First-principles data

MgMnGaO4 (space group P4122) / r2SCAN+U shifted to the HSE06 gap / n_o(589 nm): 2.04 / refractive index along the c axis at 589 nm: 1.86
rhombohedral GdLi2IO6 (space group R-3) / r2SCAN shifted to the HSE06 gap / n_o(589 nm): 1.85 / refractive index along the c axis at 589 nm: 1.89